Relaxed structures from a DFT study of these cases:
- tricarbonyl(trimethylenemethane)ruthenium adsorbed on a full inhibitor layer of 1-hexene (bound by BuCHCH2 → C6H11* + ½ H2; 4.4 per nm²) on bare Ru(0001)
- the reaction Ru(tmm)(CO)3 → Ru(tmm)(CO)2* + CO* (Ru(tmm)(CO)3 = tricarbonyl(trimethylenemethane)ruthenium) at a full inhibitor layer of 1-hexene (bound by BuCHCH2 → C6H11* + ½ H2; 4.4 per nm²) on bare Ru(0001)
- the reaction Ru(tmm)(CO)3 → C7H5O3Ru* + H* (by C-H scission; Ru(tmm)(CO)3 = tricarbonyl(trimethylenemethane)ruthenium) at a full inhibitor layer of 1-hexene (bound by BuCHCH2 → C6H11* + ½ H2; 4.4 per nm²) on bare Ru(0001)
- tricarbonyl(trimethylenemethane)ruthenium adsorbed on a full inhibitor layer of 1-hexene (bound by BuCHCH2 → C6H11* + ½ H2; 4.4 per nm²), less one molecule per cell, on bare Ru(0001)
- the reaction Ru(tmm)(CO)3 → C7H5O3Ru* + H* (by C-H scission; Ru(tmm)(CO)3 = tricarbonyl(trimethylenemethane)ruthenium) at a full inhibitor layer of 1-hexene (bound by BuCHCH2 → C6H11* + ½ H2; 4.4 per nm²), less one molecule per cell, on bare Ru(0001)
- the reaction Ru(tmm)(CO)3 → Ru(tmm)(CO)2* + CO* (Ru(tmm)(CO)3 = tricarbonyl(trimethylenemethane)ruthenium) at a full inhibitor layer of 1-hexene (bound by BuCHCH2 → C6H11* + ½ H2; 4.4 per nm²), less one molecule per cell, on bare Ru(0001)

They can include metastable forms and reference structures, such as a clean host or a free molecule. Learned potentials proposed many of the starting structures, and made any amorphous part.

A slab (C36H66Ru100), relaxed in r2SCAN+rVV10 with the first 50 atoms held:
202
Lattice="13.485 0 0 -6.7425 11.6784 0 0 0 27.5" pbc="T T F"
Ru 0 1.557 6
Ru 2.697 1.557 6
Ru 5.394 1.557 6
Ru 8.091 1.557 6
Ru 10.788 1.557 6
Ru -1.349 3.893 6
Ru 1.348 3.893 6
Ru 4.045 3.893 6
Ru 6.742 3.893 6
Ru 9.439 3.893 6
Ru -2.697 6.229 6
Ru 0 6.229 6
Ru 2.697 6.229 6
Ru 5.394 6.229 6
Ru 8.091 6.229 6
Ru -4.046 8.564 6
Ru -1.349 8.564 6
Ru 1.348 8.564 6
Ru 4.045 8.564 6
Ru 6.742 8.564 6
Ru -5.394 10.9 6
Ru -2.697 10.9 6
Ru 0 10.9 6
Ru 2.697 10.9 6
Ru 5.394 10.9 6
Ru 1.348 0.779 8.126
Ru 4.045 0.779 8.126
Ru 6.742 0.779 8.126
Ru 9.439 0.779 8.126
Ru 12.136 0.779 8.126
Ru 0 3.114 8.126
Ru 2.697 3.114 8.126
Ru 5.394 3.114 8.126
Ru 8.091 3.114 8.126
Ru 10.788 3.114 8.126
Ru -1.349 5.45 8.126
Ru 1.348 5.45 8.126
Ru 4.045 5.45 8.126
Ru 6.742 5.45 8.126
Ru 9.439 5.45 8.126
Ru -2.697 7.786 8.126
Ru 0 7.786 8.126
Ru 2.697 7.786 8.126
Ru 5.394 7.786 8.126
Ru 8.091 7.786 8.126
Ru -4.046 10.121 8.126
Ru -1.349 10.121 8.126
Ru 1.348 10.121 8.126
Ru 4.045 10.121 8.126
Ru 6.742 10.121 8.126
Ru 2.712 1.558 10.203
Ru 5.383 1.557 10.227
Ru -1.35 3.888 10.246
Ru 1.335 3.892 10.248
Ru 6.74 3.898 10.234
Ru -2.7 6.221 10.185
Ru 2.7 6.224 10.19
Ru -1.353 8.549 10.246
Ru 4.041 8.55 10.246
Ru -5.394 10.911 10.24
Ru -2.704 10.915 10.234
Ru 2.699 10.909 10.232
Ru -0.003 1.549 10.266
Ru 8.081 1.549 10.268
Ru 10.775 1.554 10.252
Ru 4.054 3.903 10.276
Ru 9.432 3.9 10.258
Ru 0.011 6.232 10.264
Ru 5.391 6.231 10.258
Ru 8.104 6.227 10.279
Ru -4.038 8.555 10.257
Ru 1.362 8.559 10.263
Ru 6.74 8.578 10.259
Ru 0.003 10.91 10.254
Ru 5.398 10.905 10.257
Ru 6.758 0.787 12.324
Ru 9.428 0.822 12.3
Ru 0.005 3.139 12.29
Ru 2.646 3.088 12.269
Ru 8.113 3.123 12.298
Ru 10.76 3.081 12.291
Ru -1.35 5.426 12.313
Ru 4.057 5.458 12.338
Ru 6.727 5.465 12.299
Ru 0.005 7.784 12.286
Ru 5.463 7.778 12.297
Ru 8.027 7.78 12.293
Ru -1.346 10.089 12.292
Ru 4.041 10.109 12.318
Ru 6.734 10.121 12.325
Ru 1.351 0.769 12.36
Ru 3.985 0.789 12.367
Ru 12.13 0.817 12.389
Ru 5.407 3.152 12.365
Ru 1.322 5.434 12.368
Ru 9.404 5.431 12.386
Ru -4.024 10.123 12.376
Ru 1.337 10.123 12.373
Ru -2.687 7.835 12.466
Ru 2.702 7.834 12.483
C 5.273 1.532 13.747
C -2.705 6.27 13.755
C 2.659 6.257 13.78
C 0.118 0.17 13.851
C -2.737 9.282 13.869
C 2.652 9.295 13.867
H 6.218 0.88 14.08
H 3.663 5.721 14.13
H -1.664 5.755 14.073
H -1.764 9.835 14.181
H 3.617 9.859 14.19
H 6.816 10.77 14.242
C 5.23 2.72 14.537
C 1.543 5.801 14.539
C 12.733 1.032 14.564
C 9.749 5.746 14.58
C -3.842 9.741 14.615
C 1.52 9.738 14.591
H -0.424 2.072 14.664
H -4.64 9.021 14.807
H 0.756 8.991 14.809
H 4.251 3.06 14.872
H 2.146 3.785 14.945
H 8.987 6.441 14.934
H 0.827 6.564 14.852
H 7.313 2.753 14.986
H 10.676 3.861 14.985
H 8.951 0.003 15.144
C 1.6 4.599 15.445
H -2.867 11.467 15.398
C 6.367 3.045 15.469
C 10.054 4.602 15.511
H 6.425 4.128 15.634
H 0.579 4.221 15.594
C -3.724 10.829 15.645
C 1.613 10.869 15.581
H 4.781 11.243 15.552
H -4.604 11.479 15.616
C 11.927 0.563 15.745
H 9.133 4.084 15.796
H 0.614 11.282 15.766
H 11.073 1.231 15.91
H -1.82 5.685 16.444
H -2.504 8.439 16.493
H 6.012 1.252 16.609
H 3.269 5.24 16.646
H 3.21 9.953 16.696
C 6.239 2.309 16.806
C 2.243 4.882 16.803
C -2.687 5.087 16.759
H -1.467 9.811 16.811
H -6.616 11.47 16.838
C 2.24 10.419 16.907
C 12.825 0.54 16.989
H -0.139 1.503 17.066
H 8.343 2.007 17.075
H -1.573 3.281 17.053
H 1.128 8.58 17.088
C -3.558 10.234 17.05
H 2.776 2.834 17.176
C -2.365 9.29 17.168
H 1.708 5.7 17.303
H -3.33 5.767 17.331
H -4.473 9.695 17.328
H 5.38 2.702 17.364
H 2.45 11.302 17.522
C -2.205 3.951 17.649
C 7.498 2.397 17.658
C 2.259 3.649 17.699
C 1.383 9.448 17.707
H -3.451 11.055 17.77
H 1.229 3.306 17.85
H 7.73 3.449 17.861
H 10.421 3.35 17.973
H 0.433 9.932 17.959
H 4.869 10.961 18.247
C 12.103 0.259 18.298
H 11.303 0.997 18.436
H -0.555 5.028 18.551
H -1.293 8.097 18.636
C -2.141 8.784 18.585
H 3.002 8.452 18.749
H 7.158 0.574 18.779
H 3.95 4.241 18.922
C -1.427 4.445 18.861
C 7.379 1.629 18.967
C 2.917 3.905 19.047
H -3.022 8.25 18.951
C 2.073 8.981 18.981
H -1.946 9.608 19.276
H -6.386 11.224 19.379
C 13.056 0.298 19.486
H 8.301 1.676 19.55
H -1.071 3.618 19.48
H -2.047 5.09 19.489
H 0.061 1.273 19.559
H 6.571 2.029 19.584
H 2.384 4.682 19.602
H 1.44 8.306 19.559
H 2.328 9.831 19.62
H 2.932 3.004 19.665
H 12.539 0.111 20.429
